Q: What does r2SCAN+rVV10 give for an F atom (in F5Mo; bonded to Mo; F-Mo 1.88 Å; one of 4 alike) of reacted MoF6 (split into F5Mo (on O) and F (on Hf)) on aminated m-HfO₂(001) surface with bridging NH₂ and bridging OH coverages of 3.8 and 3.8 nm⁻², respectively (θ = 0.95 nm⁻²) (remark: the surface is metastable, as it has a lower form; other products may be lower)?
A: The Δz above the uppermost heavy atom of the adsorbate-free surface is 1.8 Å.

Task: estimate the r2SCAN+rVV10 result for an O atom (bonded to C and Si; O-C 1.44 Å, O-Si 1.61 Å; one of 2 alike) of intact adsorbed Si(OEt)4 on bare Al(111) surface (θ = 0.91 nm⁻²).
Answer: Δz above the uppermost heavy atom of the adsorbate-free surface 4.4 Å

Q: What does r2SCAN+rVV10 give for an F atom (bonded to 3 La of the surface; F-surface La 2.45 to 2.60 Å; one of 2 alike) of reacted NF3 (split into NO (with O from the slab, on La and O) and 3 × F (on La)) on clean hexagonal La₂O₃(0001) (θ = 0.83 nm⁻²) (remark: other products may be lower)?
A: The Δz above the uppermost heavy atom of the adsorbate-free surface is 0.8 Å.

Task: estimate the r2SCAN+rVV10 result for an F atom (in C4F6; bonded to C; F-C 1.39 Å; one of 3 alike) of reacted hexafluorobutadiene (inserted into a surface Ge-Si bond) on (OH + H)/Si₀.₅Ge₀.₅(100) (Si–OH and Ge–H on each dimer, alternate sides of the row) (θ = 0.82 nm⁻²) (remark: one random arrangement of the alloy; other products may be lower).
Answer: Δz above the uppermost heavy atom of the adsorbate-free surface 0.3 Å

Task: estimate the r2SCAN+rVV10 result for an N atom (bonded to 2 C and Hf, and to Ta of the surface; N-C 1.47 to 1.49 Å, N-Hf 2.28 Å, N-surface Ta 2.32 Å; one of 2 alike) of intact adsorbed Hf(NEtMe)4 on adsorbate-free cubic-phase TaN(100) with structural distortion (θ = 0.65 nm⁻²) (remark: the thin slab distorts; the surface is metastable, as it has a lower form).
Answer: Δz above the uppermost heavy atom of the adsorbate-free surface 1.8 Å

Q: What does r2SCAN+rVV10 give for a Cl atom (bonded to Mo; Cl-Mo 2.28 Å) of intact adsorbed MoOCl4 on bare (-111) surface of monoclinic ZrO₂ (θ = 0.75 nm⁻²) (remark: partly dissociated, with a bond stretched by over 18%)?
A: The Δz above the uppermost heavy atom of the adsorbate-free surface is 2.5 Å.

Q: What does r2SCAN+rVV10 give for a Hf atom (in C7H12HfNO; bonded to N, O and 5 C, and to 2 O of the surface) of the adsorbed product of the step O-Hf(C5H5)(NMe2)2* + H2O → O-Hf(C5H5)(NMe2)(OH)* + HNMe2 (earlier: HfCp(NMe2)3 binds at O-H and loses NMe2 as HNMe2) on am-Ta₂O₅ with a surface OH concentration of 4.7 per nm² (θ = 0.79 nm⁻²) (remark: one small patch, and a learned potential made the glass; the surface is metastable, as it has a lower form; the product may have lower forms)?
A: The Δz above the uppermost heavy atom of the adsorbate-free surface is -1.0 Å.

Q: What does r2SCAN+rVV10 give for an F atom (in ClF2; bonded to Cl; F-Cl 1.73 Å) of reacted ClF3 (split into ClF2 (on O) and F (on Ti)) on bare (101) surface of anatase TiO₂ (θ = 0.86 nm⁻²) (remark: other products may be lower)?
A: The Δz above the uppermost heavy atom of the adsorbate-free surface is 3.3 Å.

Q: What does r2SCAN+rVV10 give for a Cl atom (bonded to Nb; Cl-Nb 2.32 Å; one of 4 alike) of intact adsorbed NbCl5 on α-cristobalite SiO2(101) with 2.4 OSiMe3 and 2.4 OH per nm² (coverage 0.61 per nm²) (remark: one of several forms of this termination)?
A: The Δz above the uppermost heavy atom of the adsorbate-free surface is -1.5 Å.

Q: What does r2SCAN+rVV10 give for a C atom (bonded to 3 H and N; one of 6 alike) of intact adsorbed HfCp(NMe2)3 on bare C54-TiSi2(001) (coverage 0.64 per nm²) (remark: the thin slab distorts; the surface is metastable, as it has a lower form; partly dissociated, with a bond stretched by over 18%; at best metastable, as a reacted form is lower)?
A: The Δz above the uppermost heavy atom of the adsorbate-free surface is 2.9 Å.

Task: estimate the r2SCAN+rVV10 result for a Cl atom (bonded to Si, and to Al of the surface; Cl-Si 2.09 Å, Cl-surface Al 2.38 Å) of intact adsorbed SiCl4 on AlN(0001) with 0.75 F per top-layer Al atom (θ = 1.00 nm⁻²) (remark: the slab has an unscreened polarization field; at best metastable, as a reacted form is lower; a bond of the surface opens).
Answer: Δz above the uppermost heavy atom of the adsorbate-free surface 0.5 Å

Q: What does r2SCAN+rVV10 give for an O atom (bonded to C, and to Si of the surface; O-C 1.34 Å, O-surface Si 1.65 Å) of intact adsorbed dicobalt hexacarbonyl tert-butylacetylene on bare β-Si3N4(0001) (coverage 0.67 per nm²) (remark: the surface is metastable, as it has a lower form; partly dissociated, with a bond stretched by over 18%; at best metastable, as a reacted form is lower; a bond of the surface opens)?
A: The Δz above the uppermost heavy atom of the adsorbate-free surface is 0.9 Å.

Task: estimate the r2SCAN+rVV10 result for a C atom (bonded to O and 2 C, and to Ru of the surface; C-O 1.30 Å, C-C 1.46 to 1.49 Å, C-surface Ru 2.48 Å) of intact adsorbed Ru(acac)3 on bare Ru(0001) surface (θ = 0.63 nm⁻²) (remark: partly dissociated, with a bond stretched by over 18%).
Answer: Δz above the uppermost heavy atom of the adsorbate-free surface 2.1 Å